At the HSE06 level, Ba6AsSe2Br3 (space group #12) shows a calculated VBM–CBM gap of 0.0 eV.

At the r²SCAN level, MgCu2Si (space group #63) shows a λ at the reflectance dip of 430 nm and a reflectivity at the dip wavelength of 43 %.